Formula; Space group; System; Method; Result; observed
cubic Xe; Im-3m; at 1.5 GPa; HSE06+D3; calculated energy gap 7.5 eV; Xe (solid, Fm-3m) at ambient pressure: band gap = 9.3 eV (55 K)
orthorhombic MgPb3S4; Pmn21; -; r²SCAN; mean atomic volume 25 Å3/atom; -
rhombohedral Cu2Ni2Co3; R3m; -; r²SCAN; "a-axis length 2.475 Å; cell parameter along the c axis 43.12 Å; D_calc 9.174 g/cm3; avg. NN distance r_NN 2.459 Å; d_min(Cu–first shell) 2.475 Å; distance from Cu to its farthest first-shell neighbor 2.557 Å"; -
tetragonal Al4Zn3La2Mg; P-4m2; -; r²SCAN+SOC; mean atomic volume 21 Å3/atom; -